crystal  system  method  remark  result
As-site vacancy near the interface of Al2O3 atop As-terminated GaAs(001)  3.6 Å into the GaAs from interface 1, the upper As-terminated (001) face of GaAs against Al2O3, at a site bonded to 4 Ga, Fermi level at the VBM of GaAs, against grey As  DFT-r2SCAN  one site in one model; not converged with the cell's size; not checked against measurements  defect formation energy in charge state -1 3.39 eV
SiHCl2 adsorbed on the mixed cobalt/silicon-terminated (100) face of CoSi already covered with 3.4 CH2CHCH2 species per square nanometer  supercell area of 1.17 nm²  rev-vdW-DF2  this method missed its lab check on clean surfaces; the layer rearranges into a higher form than its reference, and a lower one may exist  formation energy E_f with respect to gaseous HCl, SiH4 and H2 -2.54 eV; adsorption energy difference from the bare surface (positive if weaker) 0.57 eV
boron adatom on boron-precovered rhodium (211) (10.3 × 10¹⁴ preadsorbed atoms/cm²)  supercell area of 1.07 nm²  RPBE//rev-vdW-DF2  the same calculation in rev-vdW-DF2 missed its lab check on clean surfaces  formation energy w.r.t. BH3(g) + H2(g) -1.09 eV; adsorption energy difference from the bare surface (positive if weaker) 0.73 eV
cyclo[C(CHCH2)CCCHCH] adsorbed on Al-terminated NiAl(100)  -  rev-vdW-DF2  this method missed its lab check  formation energy w.r.t. CH4(g) + H2(g) 6.37 eV
CH3CHOH on EtCp-precovered Ir(111) (1.9 EtCp/nm²)  supercell area of 1.61 nm²  optB88-vdW//rev-vdW-DF2  the same calculation in rev-vdW-DF2 missed its lab check on clean surfaces  formation energy E_f with respect to gaseous CH4, H2O and H2 1.23 eV
interstitial H near the interface of GeO2 on Ge(001)  2.5 Å into the Ge from interface 2, bonded to 1 O at charge +1, bonded to 1 Ge at charge -1, Fermi level at the VBM of Ge, against H2 molecules  DFT-HSE06  one site in one model; includes a wider rearrangement of the stack; not checked against measurements  defect formation energy in charge state 0 1.51 eV; defect formation energy in charge state -1 1.66 eV
interstitial In near the interface of amorphous HfO2 on amorphous InGaZn4O7  4.4 Å into the amorphous InGaZn4O7 from interface 1, bonded to 5 O at charge +3, Fermi level at the VBM of amorphous InGaZn4O7, against tetragonal In  DFT-r2SCAN  one site in one model; includes a wider rearrangement of the stack; the defect moves or rebonds away from this site; not converged with the cell's size; not checked against measurements  defect formation energy in charge state +3 -3.65 eV
Al(CH3)2 adsorbed on Al-terminated γ-TiAl(110) precovered with 10.2 CH3 per nm²  1.37 nm² cell  optB88-vdW//rev-vdW-DF2  the same calculation in rev-vdW-DF2 missed its lab check on clean surfaces; the surface itself rearranges; a bond is so stretched that an adsorbate may be little more than its pieces; the layer rearranges into a higher form than its reference, and a lower one may exist; an adsorbed state may be short-lived; the layer has a lower arrangement that the search missed; may include a further rebuilding of the surface  energy of formation from Al(s), CH4(g) and H2(g) 1.90 eV; adsorption energy difference from the bare surface (positive if weaker) 1.48 eV
PF2 adsorbed on RuAl(110) exposing both Al and Ru atoms  -  rev-vdW-DF2  this method missed its lab check  formation energy E_f with respect to gaseous HF, PH3 and H2 -3.08 eV
N(CH3)2 adsorbed on the Si-terminated NbSi2(10-12) surface precovered with 13.7 Si atoms/nm²  supercell area of 1.53 nm²  RPBE//rev-vdW-DF2  the same calculation in rev-vdW-DF2 missed its lab check on clean surfaces; the surface itself rearranges; the layer rearranges into a higher form than its reference, and a lower one may exist; the layer has a lower arrangement that the search missed  formation energy E_f with respect to gaseous CH4, NH3 and H2 1.70 eV; adsorption energy difference from the bare surface (positive if weaker) -0.05 eV
V_O+H complex in a-InMgO with In:Mg = 5:1  average over sites, Fermi energy at the conduction band bottom, with respect to ½O2 and ½H2  DFT-HSE06  a learned potential made the glass; not checked against measurements  formation energy in charge state +1 2.69 eV
SiH3SiHSiH3 adsorbed at 2.4 (CH3)3CN nm⁻² precoverage on the Si-terminated tetragonal MoSi2(112) surface  supercell area of 1.65 nm²  rev-vdW-DF2  this method missed its lab check on clean surfaces; the layer rearranges into a higher form than its reference, and a lower one may exist  formation energy w.r.t. SiH4(g) + H2(g) -0.47 eV
an O vacancy near the interface of nitrided SiO2 on Si(110)  0.6 Å into the amorphous SiO2 from interface 1, at a site bonded to 2 Si, Fermi level at the VBM of Si, against O2 molecules  DFT-r2SCAN  one site in one model; not checked against measurements  defect formation energy in charge state 0 4.39 eV
interstitial O near SiO2 on polar GaN faces  5.1 Å into the GaN from interface 2, the N face, (000-1), of GaN against SiO2, bonded to 4 Ga at charge +2, bonded to 3 Ga at charge -2, Fermi level at the VBM of GaN, against O2 molecules  DFT-r2SCAN  one site in one model; includes a wider rearrangement of the stack; the defect moves or rebonds away from this site; not checked against measurements  defect formation energy in charge state +2 -0.54 eV; defect formation energy in charge state +1 0.52 eV
interstitial H near the interface of HfO2 on In-terminated InP(001)  4.3 Å into the amorphous HfO2 from interface 1, the upper cation-terminated (001) face of InP against HfO2, bonded to 1 O at charge +1, bonded to 3 Hf at charge -1, Fermi level at the VBM of InP, against H2 molecules  DFT-HSE06  one site in one model; its depth differs with its charge; not checked against measurements  defect formation energy in charge state -1 2.46 eV
O-precovered Ru(10-15) (8.9 O per nm²) with adsorbed Ru(CH2CHCHCH2)  supercell area of 1.35 nm²  r2SCAN+rVV10//rev-vdW-DF2  the same calculation in rev-vdW-DF2 missed its lab check on clean surfaces; the layer rearranges into a higher form than its reference, and a lower one may exist; the search may have missed a lower arrangement of the layer  energy of formation from Ru(s), CH4(g) and H2(g) 3.95 eV
interstitial O near the interface of SiO2 on the polar faces of Al0.25Ga0.75N  0.5 Å into the amorphous SiO2 from interface 2, the N face, (000-1), of Al0.25Ga0.75N against SiO2, bonded to 2 Si at charge 0, bonded to 1 Ga + 1 Si at charge -2, Fermi level at the VBM of Al0.25Ga0.75N, against O2 molecules  HISS  one site in one model; the defect moves or rebonds away from this site; not checked against measurements  defect formation energy in charge state 0 -0.78 eV
interstitial O near the interface of Al2O3 on 4H-SiC(0001)  0.4 Å into the amorphous Al2O3 from interface 2, the C face, (000-1), of 4H-SiC against Al2O3, bonded to 1 C + 2 Si at charge +2, bonded to 1 Al + 1 C at charge -2, Fermi level at the VBM of 4H-SiC, against O2 molecules  DFT-r2SCAN  one site in one model; its depth differs with its charge; not checked against measurements  defect formation energy in charge state +2 -1.72 eV
Cu(CH3) on the Al/Cu-terminated (101) facet of the θ phase of CuAl2  -  rev-vdW-DF2  this method missed its lab check  energy of formation from Cu(s), CH4(g) and H2(g) 0.53 eV
interstitial H near the a-HfO2/a-In2O3 interface  3.4 Å from interface 1 in a-HfO2, bonded to 1 O for q = +1 and to 2 Hf for q = -1, EF at the VBM of a-In2O3, relative to H2 molecules  DFT-r2SCAN  one site in one model; not checked against measurements  defect formation energy in charge state 0 2.38 eV
interstitial hydrogen close to the interface of a-HfO2 on 1L MoS2  0.4 Å into the monolayer MoS2 from interface 2, bonded to 1 O at charge +1, bonded to 1 S at charge -1, Fermi level at the VBM of monolayer MoS2, against H2 molecules  r2SCAN+rVV10  one site in one model; not checked against measurements  defect formation energy in charge state +1 -2.28 eV; defect formation energy in charge state 0 1.54 eV; defect formation energy in charge state -1 2.99 eV
cyclo[C(CH)CHCHCHCH] adsorbed on Hf/N-terminated HfN(100)  -  rev-vdW-DF2  this method missed its lab check  formation energy w.r.t. CH4(g) + H2(g) 5.82 eV
SiH3 adsorbed on the Si-terminated TaSi2(10-12) surface precovered with 11.8 Si atoms/nm²  supercell area of 1.53 nm²  rev-vdW-DF2  this method missed its lab check on clean surfaces  formation energy w.r.t. SiH4(g) + H2(g) -0.83 eV; adsorption energy difference from the bare surface (positive if weaker) 0.06 eV
CH3CC adsorbed on η2-CuAl(001) terminated by Al and Cu (axes b < c < a)  -  rev-vdW-DF2  this method missed its lab check  formation energy w.r.t. CH4(g) + H2(g) 3.88 eV
interstitial C defect in the near-interface region of a SiO2/4H-SiC(1-100) stack  1.0 Å into the amorphous SiO2 from interface 1, bonded to 1 C + 1 O at charge +2, bonded to 1 O at charge -2, Fermi level at the VBM of 4H-SiC, against graphite  DFT-HSE06  one site in one model; includes a wider rearrangement of the stack; its rebonding leaves an atom further out short of a bond; not checked against measurements  defect formation energy in charge state +1 -0.27 eV; defect formation energy in charge state 0 1.23 eV; defect formation energy in charge state -1 4.00 eV; defect formation energy in charge state -2 7.47 eV
fluorine substituting for oxygen in amorphous gallium zinc oxide with Ga:Zn = 1:1  site: O, original coordination: 3 Ga (1.85, 1.86, 1.87 Å), Fermi level: CBM, reference states: ½F2 and ½O2  HSE06 (relaxed in HSE06)  a learned potential made the glass; not checked against measurements; one site in one model; the ion has left its site, so it's more like an interstitial near a neutral vacancy; includes a lasting rearrangement of the glass  formation energy in charge state -1 0.52 eV
N substituting for O near the a-SiO2/a-InGaZnO4 interface  1.3 Å into the amorphous InGaZnO4 from interface 1, at a site bonded to 1 Ga + 2 In, Fermi level at the VBM of amorphous InGaZnO4, against N2 molecules and O2 molecules  DFT-r2SCAN  one site in one model; not converged with the cell's size; not checked against measurements  defect formation energy in charge state +1 4.18 eV
an Al vacancy near the interface of pseudomorphic Al0.5Ga0.5N on GaN(0001)  4.1 Å into the Al0.5Ga0.5N from interface 1, the Ga face, (0001), of GaN against Al0.5Ga0.5N, at a site bonded to 4 N, Fermi level at the VBM of GaN, against fcc Al  HISS  one site in one model; the defect moves or rebonds away from this site; a hybrid's energy for a metal is a doubtful reference; not checked against measurements  defect formation energy in charge state +2 8.05 eV
self-trapped holes (a peroxide at charge +2) in amorphous Ga-Zn oxide (Ga:Zn = 1:5)  on atoms within a few Å of an O site at the top of the valence band, originally bonded to Ga at 1.89 Å, Zn at 2.02 Å, Zn at 2.08 Å, Zn at 2.16 Å, Fermi level at the conduction band minimum, against the perfect film  HISS  a learned potential made the glass; not checked against measurements, and a related check on crystals missed; one site in one model  formation energy in charge state +2 3.66 eV
chlorine substituting for oxygen in amorphous indium gallium zinc oxide (In:Ga:Zn = 4:2:3)  site: O, original coordination: 3 In (2.10, 2.11, 2.18 Å), Fermi level: CBM, reference states: ½Cl2 and ½O2  DFT-r2SCAN  a learned potential made the glass; not checked against measurements; one site in one model; may include the glass's own relaxation; includes a lasting rearrangement of the glass  formation energy in charge state +1 0.72 eV
interstitial O near the interfaces of the Hf0.5Zr0.5O2/SiO2/Si(001) structure  1.5 Å into the amorphous SiO2 from interface 2, the first interface of SiO2 with Hf0.5Zr0.5O2, bonded to 1 O + 1 Si at charge 0, bonded to 2 Si at charge -2, Fermi level at the VBM of Si, against O2 molecules  HISS  one site in one model; the defect moves or rebonds away from this site; its depth differs with its charge; not checked against measurements  defect formation energy in charge state -1 1.47 eV
(O2)_i in a-InZnO (In:Zn = 1:1)  EF at the conduction band minimum, O2 gas reservoir, average for sites adjoining voids  HISS  a learned potential made the glass; not checked against measurements, and a related check on crystals missed; without dispersion  formation energy in charge state 0 1.44 eV